Computed values

At the rev-vdW-DF2 level, the sublimation 1/2 Ga2(C5H10N)2H4(s) → GaC5H12N(g) (C5H10N has SMILES C1CC[N-]CC1) (molecular crystal, space group P21/c, 2 formula units per primitive cell) (remark: this method missed its lab check on differences between like compounds; this functional's sublimation energies depend on the pseudopotentials) shows a vibrationless sublimation energy Δ_subE at 0 K of 141.3 kJ mol⁻¹ and a heat of sublimation at 298 K of 135.3 kJ mol⁻¹.